Simulation summary

DFT (PBE) gives Fe4Co2PtNi in C2/m (-2% biaxial strain in the (001) plane) a longest Co bond length in the first coordination shell of 2.628 angstrom and an εzz (z normal to the (001) plane) of 1.371 %.

DFT (PBE) predicts that WCo₇ in Pmm2, orthorhombic ((100) plane strained biaxially by +1.5%) has a longest Co bond length in the first coordination shell of 2.670 angstrom and an εzz (z normal to the (100) plane) of -1.166 %.

DFT (PBE) predicts that CoNiAl in Cm, monoclinic ((001) plane strained biaxially by +2%) has a longest Co bond length in the first coordination shell of 2.951 angstrom and an εzz (z normal to the (001) plane) of -1.749 %.

DFT (PBE) gives WMn₃Co₄P₄ in Pm, monoclinic ((100) plane strained biaxially by +0.75%) a longest Co bond length in the first coordination shell of 2.742 angstrom and an εzz (z normal to the (100) plane) of -0.681 %.

DFT (PBEsol) gives CoPt₂Ni in Cm, monoclinic (uniaxial strain ε = -1.5% along [100]) a longest Co bond length in the first coordination shell of 2.701 angstrom and an average transverse strain of 0.496 %.

DFT (PBE) predicts that FeCoW2O8 in P2 (+3% biaxial strain in the (001) plane) has a longest Co bond length in the first coordination shell of 2.247 angstrom and an εzz (z normal to the (001) plane) of -2.118 %.

DFT-LDA gives Fe₅Co₃B₄ in Cm, monoclinic ((010) plane strained biaxially by -2.4%) a longest Co bond length in the first coordination shell of 2.643 angstrom and an εzz (z normal to the (010) plane) of 2.592 %.

DFT (PBE) predicts that RhCo3 in Pmm2 (-3% uniaxial strain along [001]) has a longest Co bond length in the first coordination shell of 2.631 angstrom and an average transverse strain of 0.937 %.

DFT (PBEsol) predicts that PtCo₇Ge₇Si in Cm, monoclinic ((010) plane strained biaxially by -2%) has a longest Co bond length in the first coordination shell of 3.020 angstrom and an εzz (z normal to the (010) plane) of 3.418 %.

DFT (PBEsol) predicts that FeCoNi₂ in Pmm2, orthorhombic has a longest Co bond length in the first coordination shell of 2.471 angstrom.

DFT (PBEsol) predicts that Co₇Cu₃ in Amm2, orthorhombic has a longest Co bond length in the first coordination shell of 2.560 angstrom.

DFT (PBEsol) gives Hf2CoNi3Si4 in C222 (-1% uniaxial strain along [100]) a longest Co bond length in the first coordination shell of 2.230 angstrom and an average transverse strain of 0.280 %.

DFT (PBEsol) predicts that Co₃Cu₃Sn₂ in Pmm2, orthorhombic has a longest Co bond length in the first coordination shell of 2.792 angstrom.

DFT (PBE) gives Mn₂CoNi in Pmmm, orthorhombic ((010) plane strained biaxially by +1.2%) a longest Co bond length in the first coordination shell of 2.545 angstrom and an εzz (z normal to the (010) plane) of -1.061 %.

DFT (PBE) gives IrCoCu₂Al₄ in Cmm2, orthorhombic (uniaxial strain ε = +2.25% along [010]) a longest Co bond length in the first coordination shell of 3.099 angstrom and an average transverse strain of -0.474 %.

DFT (PBE) gives Co₄Pd in Cmcm, orthorhombic (uniaxial strain ε = +3% along [100]) a longest Co bond length in the first coordination shell of 3.120 angstrom and an average transverse strain of -0.983 %.

DFT (PBE) gives CoNi3O4 in Cmmm a longest Co bond length in the first coordination shell of 2.145 angstrom.

DFT (PBE) predicts that dicobalt germanide (Co₂Ge) in Pnma, orthorhombic (uniaxial strain ε = -2.25% along [100]) has a longest Co bond length in the first coordination shell of 2.755 angstrom and an average transverse strain of 0.576 %.

DFT-LDA predicts that Ru₃Co₅ in Pmm2, orthorhombic ((010) plane strained biaxially by +3%) has a longest Co bond length in the first coordination shell of 2.673 angstrom and an εzz (z normal to the (010) plane) of -1.680 %.

DFT (PBEsol) predicts that MnFePtCo₅ in Pmmm, orthorhombic has a longest Co bond length in the first coordination shell of 2.633 angstrom.

DFT (PBEsol) predicts that Co3PdB2 in Fmm2 (-1.5% uniaxial strain along [001]) has a longest Co bond length in the first coordination shell of 2.787 angstrom and an average transverse strain of 0.586 %.

DFT (PBE) predicts that NbMoRuCo in Pmmm, orthorhombic ((001) plane strained biaxially by -2.4%) has a longest Co bond length in the first coordination shell of 2.801 angstrom and an εzz (z normal to the (001) plane) of 3.366 %.

DFT (PBEsol) gives Co₃Pd₃In₂Bi₂ in Pmm2, orthorhombic a longest Co bond length in the first coordination shell of 2.913 angstrom.

DFT (PBEsol) gives CoPd₂NiGe₄ in Pm, monoclinic ((001) plane strained biaxially by -1%) a longest Co bond length in the first coordination shell of 2.897 angstrom and an εzz (z normal to the (001) plane) of 1.169 %.